DFT results

| Formula | Symmetry | Case | Theory | Remark | Highest-frequency Γ mode without LO–TO splitting [1/cm] |
|---|---|---|---|---|---|
| GeNH6F | R3m | - | r2SCAN+D3(BJ) | without LO-TO splitting | 2987 |
| ScGa2AlN4 | Cmmm | +3% biaxial strain in the (010) plane, other dimensions held | PET-MAD-S 1.6 (machine-learned potential) | without LO-TO splitting | 677 |